Calculated properties

1. Mo(C6H6)2 on mixed F/NH-terminated β-Si3N4(0001), 6.0 F and 6.0 NH per nm², not dissociated, surface concentration 0.67E14 cm-2: HSE06-D3//r2SCAN+rVV10 (remark: not checked against measurements) E_ads (negative for stable adsorption) -0.60 eV